Computed values

According to BEEF-vdW, Tl2NbIO6 (R3m) has a highest Γ-point phonon frequency of the simulation cell of 835.3 cm⁻¹.